Calculated properties

We ran r²SCAN on a Zn atom (neighbours O at 1.96, 1.96, 2.03 and 2.14 Å; nearest metal Zn at 2.88 Å) in a-GaZnO (Ga:Zn = 1:5) (defect-free, melt-quenched sample 7) (remark: not checked against measurements; a learned potential made the glass) and found that its Zn 1s BE shift (initial state only) vs. mean Zn BE of the defect-free film is 0.14 eV.

When migration of the Fe interstitial in TiTaN2 in I41/amd, no. 141 (ordered alloy) is calculated with optB86b-vdW on r2SCAN geometries (remark: not checked against measurements), the energy barrier for migration parallel to [010] is 0.63 eV, the 3D migration barrier is 0.65 eV and the transition-state solution energy of Fe, highest saddle, vs. elemental bulk Fe is 6.18 eV.

When a Mn dopant on a Ga site neighboring a Ge dopant on a Ga site in wurtzite gallium nitride in P63mc, no. 186 (charge +1, spin 2, about C1 symmetry, nucleus: Mn with 4 N at 1.92 to 2.08 Å, part of the defect and with the most spin) is calculated with DD-PBE0 on HSE06 geometries (remark: not checked against measurements), the nuclear quadrupole coupling constant of ⁵⁵Mn is 91.5 MHz.

We ran r2SCAN on r2SCAN+rVV10 geometries on a slab model of the tetragonal ZrO2 (110) surface (P42/nmc, free-standing, 6 cation layers) (1 adsorbed HCl per face per 26 Å² surface unit cell, indices based on a 3.6 × 3.6 × 5.2 Å unit cell) (remark: not checked against measurements; it may have no barrier to the lower form; sensitive to the arrangement of H; only metastable) and found that its size of the vacuum-level shift from one face to the other is 0.13 eV.

When an O atom (bonded to 1 In and 2 Ga; to 2 In and 2 Ga without the defect; 2.53 Å from the defect) at interstitial H (charge -1; as H on metal; nearest metals In at 1.7 Å, In at 2.7 Å, In at 2.9 Å, In at 3.3 Å and In at 3.4 Å) in a-InGaO (In:Ga = 2:1) is calculated with HSE06 on r2SCAN geometries (remark: such values missed their lab check; a learned potential made the glass; usually not the lowest form at this charge; includes a lasting rearrangement of the glass), the C_Q (e²qQ/h) of ¹⁷O is 6.59 MHz.

When polar orthorhombic (Pca21) Hf0.5Zr0.5O2 with Sc on 9.38% of the cation sites and P on 9.38% of the cation sites (stress-free, one quasi-random Hf13Zr13Sc3P3O64 cell) is calculated with DFT-LDA (remark: not checked against measurements), the BH is 191 GPa and the GH is 79 GPa.

We ran r2SCAN ΔSCF on r2SCAN+rVV10 geometries on a Si atom (bonded to 2 H and 2 N, and to 4 Mo of the surface) of intact adsorbed SiH2(NEt2)2 on uncovered (110) face of molybdenum (adsorbed at a surface density of 0.65 × 10¹⁴ per cm²) (remark: its lab check passed, but had no case like this; at best metastable, as a reacted form is lower) and found that its BE(Si 2p3/2) relative to the Fermi edge with single-line experimental calibration is 100.70 eV.

When a Ga dopant on a Si site neighboring a B dopant on a Si site in 4H-silicon carbide (most stable configuration of each charge state) is calculated with HSE (remark: not checked against measurements), the relaxation volume ΔV_rel of the 0 charge state is -1.2 Å3, the slope of the defect formation energy versus biaxial strain in the (001) plane (tensile positive) for charge state 0 is 75 meV/%, the strain derivative of the defect formation energy for uniaxial stress along [100] (tensile strain positive), charge state 0, minimum over defect orientations is -9 meV/% and the rate of change of the formation energy with uniaxial-stress tensile strain along [100], q = 0, highest value over orientations is 90 meV/%.

We ran HSE on Pca2₁ HfO2 with Mg on 6.25% and Mo on 6.25% of the cation sites (σ = 0, single SQS configuration, Hf28Mg2Mo2O64) (remark: not checked against measurements) and found that its orientationally averaged ε∞ is 4.52.

We ran RPBE//rev-vdW-DF2 on Zn(C2H5)* dissociation into Zn* and C2H5* on Pt(111) (remark: no saddle, as the path falls straight to the products) and found that its Ea along the proposed path (from the adsorbed reactant) is 0.60 eV.

When CH3CH2CHCH2 adsorbed on Ir(100) is calculated with detailed balance with unit sticking on rev-vdW-DF2 (remark: this method missed its lab check on binding energies), the common logarithm of the desorption rate coefficient k_des in s⁻¹ at 200 °C is -0.9, the common logarithm of the desorption rate coefficient k_des in s⁻¹ at 300 °C is 2.3 and the common logarithm of the desorption rate coefficient k_des in s⁻¹ at 400 °C is 4.5.

When a shorted capacitor of wurtzite AlN (0001) between Pt(111) electrodes (8 cation planes thick, fcc Pt strained to fit the film, single domain, with 1/3 O added for each outermost cation at its top interface, at the bottom electrode) is calculated with RPBE on r2SCAN+rVV10 geometries (remark: the same calculation in r2SCAN+rVV10 missed its lab check; an electrode reconstructed; an interface reacted; includes any change in the interface's bonding), the change in electron Schottky barrier height on polarization reversal (P away from minus toward the electrode) is -0.01 eV.